An O atom (of a hydroxyl; neighbours Zn at 2.03 Å (which has 4 O), Zn at 2.07 Å (5 O), Zn at 2.24 Å (4 O); H at 0.993 Å; 0.99 Å from the defect) at interstitial H (charge -1; as a hydroxyl; nearest metals Zn at 2.2 Å, Zn at 2.3 Å, Zn at 2.3 Å, Zn at 2.4 Å and Zn at 2.5 Å) in Ga-Zn-O in the amorphous phase (Ga:Zn at. ratio 1:5) was studied in HSE06 on r²SCAN geometries (remark: such values missed their lab check; a learned potential made the glass; it may ionize in a larger cell; metals trap two of the electrons, and in HSE06 such forms are almost never as stable as charge +1), where its quadrupole coupling C_Q of ¹⁷O equals -4.95 MHz and its field-gradient asymmetry η equals 0.49. Within HSE, Al on Si's site next to interstitial Fe in diamond cubic Si [Fd-3m] (net spin 4 μB at charge +1 and 3 μB at charge 0) is found to have a mass-weighted displacement ΔQ between the charge states (+1/0) of 1.64 amu^½ Å and a largest displacement of an atom between the charge states (+1/0) of 0.16 Å. Within ωB97M-V/SMD//B3LYP-D4, the first intermediate in the aqueous cleavage of the Hf-O bond of Hf(OH)3-OZr(OH)3 (a cluster model of doped or mixed HfO2) by HF2⁻ (3 further explicit waters, etchant at 1 mol/L, a path on which the metal first binds the new group; at this point: with the bond whole and a new group other than water on the metal) is found to have a Hf-O Wiberg bond order (bond to the leaving group) of 0.45. the aqueous conversion of [Mo(H3SiO4)(OH)3(H2O)] (trigonal bipyramidal, triplet, ligand bound by 1 O, protonated at O ×3) to [Mo(H3SiO4)(OH)3(H2O)2] (octahedral, triplet, ligand bound by 1 O, protonated at O ×3) (balanced by liquid water; ligand, in any protonation state: silicate) was studied in ωB97M-V/SMD//B3LYP-D4 with no outer waters (remark: not checked against measurements), where its standard Gibbs energy change at 25 °C equals 2.9 kJ/mol. Within r²SCAN, (111) cleavage of zinc monoselenide (ZnSe) [#216] (fracture surfaces ending in Zn and Se layers respectively, originally 2.45 Å apart) (remark: on a k-mesh that may miss the band edges) is found to have a theoretical band gap (at a rigid opening of 1.4 Å) of 0.00 eV, a theoretical band gap (at a rigid opening of 1.9 Å) of 0.00 eV, a theoretical band gap (at a rigid opening of 2.6 Å) of 0.00 eV and a theoretical band gap (at a rigid opening of 3.6 Å) of 0.00 eV. substitutional H at a site 4.6 Å below the W(100) surface (vacancy formation included, H at the side of the vacancy) was studied in rev-vdW-DF2 (remark: this method missed its lab check on pure metals), where its substitution energy (H taken from gaseous ½ H2, W returned to solid W) equals 3.39 eV. Within r²SCAN+rVV10, the band of the Si-O stretch of OH bonded to Si (the higher in wavenumber of 2 such; one mode per cell) at the reacting site before the step O-H* + O-HfBr3* → (O)2HfBr2* + HBr (earlier: HfBr4 binds at O-H and loses Br as HBr) on amorphous SiO2 with 4.1 OH per nm² (1.5 nm² cell) (remark: not checked against measurements; one small patch, and a learned potential made the glass) is found to have an infrared intensity (per cell, field normal to the surface) of 8.3 km/mol. a single Os adatom on bare α-Al2O3(0001) was studied in HSE06+D3(BJ)//r²SCAN+rVV10 (remark: the same calculation in r2SCAN+rVV10 missed its lab check on metal adatoms), where its adsorption energy from the free atom (negative if bound) equals -1.879 eV. Within r²SCAN, (10-10) cleavage through a layer of interstitial H in gallium mononitride (GaN) [#186] (WZ phase, H coverage of the plane 12.09 nm⁻² = 2 per 1×1 surface cell, cell charge q = 0, interlayer distance at the cut 1.84 Å, both surfaces Ga–N terminated) (remark: the guests' form in the crystal is probably only metastable; on a k-mesh that may miss the band edges) is found to have a theoretical band gap (at a rigid opening of 2.2 Å) of 0.00 eV. Within ωB97M-V//ωB97X-D3(BJ), the reactant complex of the gas-phase reaction RuCp2 + Si(NH2)(OSiH3)3 → Ru(NH2)Cp + Si(OSiH3)3(cyclo[CHCHCHCHCH]) (singlet; second reactant: a molecular model of an amino group on oxide; surface modeled: silicon oxynitride) (remark: not checked against measurements) is found to have an enthalpy at 298 K relative to the separated reactants of -33.7 kJ/mol. Within rev-vdW-DF2, Al(Me-amd) adsorbed on Cu(111) (Me-amd: N,N'-dimethylacetamidinate) (remark: this method missed its lab check) is found to have a formation energy (against Al(s), CH4(g), NH3(g) and H2(g)) of 2.54 eV. Within rev-vdW-DF2, the reaction CHCO* → CHC* + O* on Rh(100) (remark: not checked against measurements) is found to have a reaction energy (each species adsorbed separately) of -0.13 eV. one Re atom on suspended single-layer 1H-MoTe2 with two vertically aligned Te vacancies, one per face was studied in RPBE on r²SCAN+rVV10 geometries (remark: the same calculation in r2SCAN+rVV10 missed its lab check; the path didn't fully converge; may not be converged), where its energy relative to the free atom (at the transition state for passing through) equals -4.32 eV and its energy relative to an adatom on the pristine sheet (at the transition state for passing through) equals -3.58 eV. Within ωB97X-D3(BJ), gaseous CoEt(CO)4⁻ (doublet, rearranged, anion of: tetracarbonyl(ethyl)cobalt) is found to have a Hirshfeld charge on the Co atom of -0.10 e and a Hirshfeld spin population on the Co atom of 0.65. Within binary-encounter-Bethe (BEB) theory on G0W0 levels//ωB97X-D3(BJ), gaseous Sn(NEtMe) (name: (ethylmethylamido)tin) (remark: not checked against measurements) is found to have a total electron-impact ionization cross section at 8 eV of 0.567 Å², a total electron-impact ionization cross section at 10 eV of 1.50 Å², a total electron-impact ionization cross section at 12 eV of 2.61 Å², a total electron-impact ionization cross section at 15 eV of 4.55 Å², a total electron-impact ionization cross section at 20 eV of 8.22 Å² and a total electron-impact ionization cross section at 30 eV of 13.0 Å². Within binary-encounter-Bethe (BEB) theory on G0W0 levels//ωB97X-D3(BJ), gaseous PH2(vinyl) (name: vinylphosphine) (remark: not checked against measurements) is found to have a total electron-impact ionization cross section at 70 eV of 9.76 Å², a total electron-impact ionization cross section at 100 eV of 9.24 Å², a total electron-impact ionization cross section at 200 eV of 7.03 Å², a total electron-impact ionization cross section at 500 eV of 3.99 Å² and a total electron-impact ionization cross section at 1000 eV of 2.39 Å².